Simulation summary

Q: What does PBEsol give for neutral interstitial Nb in Rb₃NbSe₃Te [#160] (relative to the pure elements, supercell of 32 atoms)?
A: The formation energy is 2.3 eV.

Task: estimate the HSE06+D3(BJ) result for a neutral Sn antisite on the S site (next to 1 Pt and 2 Sn) in Sn₃PtS₈ [#166] (24-atom host supercell).
Answer: calculated widest gap near the Fermi level 0.333 eV and calculated gap between filled and empty levels 0.333 eV

Q: What does PBEsol give for a substitutional Ba impurity at the La site in beta-LaYbS₃ (1 in every 6 substituted)?
A: The substitution energy is 2.1 eV.

Q: What does PBEsol give for a neutral lattice vacancy (site 2 of 2) in Mn [#194] (relative to the pure elements, supercell of 36 atoms)?
A: The formation energy is 2.8 eV.